According to r2SCAN on HSE06 geometries, N on O's site next to Zn on Al's site in alpha-Al2O3 [R-3c] (charge +1, spin 1/2, about C1 symmetry, nucleus: Al with 6 O at 1.83 to 1.99 Å, 2.87 Å from the atom with the most spin) (remark: this charge is never the stable one; the isotropic part lacks core polarization) has an isotropic component of the aluminum-27 hyperfine interaction of 14.6 MHz and a b(²⁷Al) = (A∥ − A_iso)/2 of 2.04 MHz. At the DD-PBE0 on HSE06 geometries level, C on N's site next to C on N's site in wurtzite AlN [P63mc] (charge -1, spin 1/2, about Cs symmetry, nucleus: Al with 1 C at 1.91 Å and 3 N at 1.91 to 1.93 Å, 1.91 Å from the atom with the most spin) (remark: the isotropic part lacks core polarization) shows an isotropic component of the aluminum-27 hyperfine interaction of 10.1 MHz and a b(²⁷Al) = (A∥ − A_iso)/2 of 1.97 MHz.